Simulation summary

* Zn2STe (P3m1): HSE06 atomic volume 24 Å^3/atom